Crystal & Case & Theory & Remark & ΔE$_{rem}$ (minimum over sites found, any ligands supplied by the surface) [eV] \\
\hline
H-covered 4H-SiC(000$\bar{1}$) face (H:C = 1:1 in the top layer) after 9.2 H per nm² are replaced by F & removal of one surface atom as SiF(g), lateral cell area of 0.98 nm² & HSE06//r²SCAN+rVV10 & not checked against measurements; a rebuilt layer, which a real surface needn't reach; an upper bound; on the hexagonally stacked one of this polytype's two terraces; this coverage is unstable against its neighbours, or a lower structure was missed & 7.53 \\
Ge(110) with top-site H termination (one H per top Ge atom) and 8.8 Cl per nm² substituted for H & removal of one surface atom as GeCl(g), lateral cell area of 1.36 nm² & rev-vdW-DF2//r²SCAN+rVV10 & not checked against measurements; an upper bound & 2.79 \\
GaN(0001) after 7.6 HF per nm² adsorb on a surface having three Ga–NH$_{2}$ and one Ga–NH$_{3}$ per four top-layer Ga atoms & removal of one surface atom as NH3(g), lateral cell area of 1.05 nm² & RPBE//r²SCAN+rVV10 & not checked against measurements; an upper bound; the polar slab has an unscreened field & 0.05 \\
initially bare Si(111), with adatoms and rest atoms (2×2), after adsorbing 3.9 HBr per nm² & removal of one surface atom as SiBr2(g), 1.53 nm² cell & rev-vdW-DF2//r²SCAN+rVV10 & not checked against measurements; a rebuilt layer, which a real surface needn't reach; an upper bound & 3.92 \\
diamond(111), with one H on each top C atom & removal of one surface atom as CH(g), 0.88 nm² cell & rev-vdW-DF2//r²SCAN+rVV10 & not checked against measurements; an upper bound & 11.51 \\